DFT results

An O atom (neighbours Zn at 1.96 Å (which has 3 O), In at 2.09 Å (5 O), In at 2.12 Å (5 O); 3.19 Å from the defect) at interstitial H (charge -1; as H on metal; nearest metals Zn at 1.6 Å, Zn at 1.7 Å, Ga at 3.7 Å, In at 3.8 Å and Zn at 3.9 Å) in InGaZnO4 in a low-density amorphous state at 4.75 g/cm³ was studied in HSE06 on r2SCAN geometries (remark: such values missed their lab check; a learned potential made the glass; usually not the lowest form at this charge; includes a lasting rearrangement of the glass), where its ¹⁷O quadrupolar coupling constant C_Q equals 4.32 MHz and its asymmetry ηQ of the quadrupole coupling tensor equals 0.66.